With HSE06, we obtain for Sb_S (site 3 of 8) in HgMg2S8Zn5 [P3m1] (1 out of 24) (remark: doubtful) a total magnetization of the cell of 0.000 Bohr magnetons and a largest local magnetic moment (spin contribution) of 0.000 Bohr magnetons.
With GGA-PBEsol, we obtain for BiTeS [C2/m] (remark: doubtful: the k-mesh, or the interpolation on it, may be too coarse) a ΔE_f of -0.24 eV atom⁻¹.
Calculations on a neutral Te interstitial in Ca6LaTe8 [I4/mmm] (30-atom cell) with HSE06 (remark: doubtful: a missing or small moment may come from starting with too little spin, or none) yield a density of electronic states g(E) within roughly 0.4 eV on either side of the Fermi level of 0.144 states/eV per atom.
With r2SCAN+D3(BJ)-ATM, we obtain for Al2In4Sr3(010) surface [C2/m] (9.7-Å-thick slab) a surface energy σ of 0.90 J/m².
Calculations on neutral Sn_Ge in GeSi2Sn3 [Cm] (36 atoms per supercell, pure elements as reference) with GGA-PBEsol yield a formation enthalpy of 0.08 eV.
Calculations on LaY3Ag2 [P4/mmm] with r²SCAN yield a lattice parameter a of 3.626 Å, a c of 12.70 Å, a ρ_calc of 6.181 g cm⁻³, a nearest-neighbor distance averaged over all atoms of 3.204 Å and a shortest nearest-neighbor distance of 3.111 Å.
With HSE06, we obtain for a sheet of InGaTe2 a computed largest gap near E_F of 2.034 eV and a computed HOMO-LUMO gap of 2.034 eV.
With r²SCAN, we obtain for ordered Mg0.8Zn0.2In [P-1] (remark: doubtful) a density of electronic states g(E) within roughly 0.2 eV on either side of the Fermi level of 0.342 states/eV per atom.
With r²SCAN, we obtain for O4WY(010) surface [Cmmm] (6.9-Å-thick slab) a nearest-neighbor distance averaged over all atoms of 2.003 Å, a height difference between the highest and lowest nuclei in the film of 6.072 Å and a shortest nearest-neighbor distance of 1.939 Å.
With B3PW91, we obtain for ordered PtSe0.125S0.875 [P1] (remark: doubtful: it includes the strain energy of another functional's geometry) a formation energy referenced to the P42/m phases of PtS and PtSe of 6.470 meV per atom.
With LDA, we obtain for Sn substituting for Ga in MoMnFeGa [F-43m] (1 in 8) a density of electronic states g(E) within roughly 0.4 eV on either side of the Fermi level of 0.665 states/eV per atom.
Calculations on Fe substituting for Rh in V7Rh [Im-3m] (1 in 4) with r2SCAN+rVV10 yield a density of electronic states g(E) within roughly 0.4 eV on either side of the Fermi level of 1.182 states/eV per atom.
Calculations on the (010) surface of WRu6Al5 [Cmmm] (19.0 Å film) with r²SCAN yield a density of electronic states g(E) within roughly 0.2 eV on either side of the Fermi level of 0.524 states/eV per atom.
With r2SCAN+D3(BJ)-ATM, we obtain for Ga_Zn in HgMg2Te4Zn [P-4m2] (1 out of 4) (remark: doubtful) a total magnetization of the cell of 0.500 Bohr magnetons and a largest local magnetic moment (spin contribution) of 0.133 Bohr magnetons.
Calculations on La2Rh2Bi [P4/mbm] with GGA-PBEsol (remark: without LO-TO splitting) yield a highest Γ-point phonon frequency of 145 cm-1.
Calculations on neutral V_Se (next to 2 Ca and 4 La) in Ca4LaSe5 [I4/mmm] (supercell of 30 atoms) with GGA-PBEsol yield a density of electronic states g(E) within roughly 0.4 eV on either side of the Fermi level of 0.277 states/eV per atom.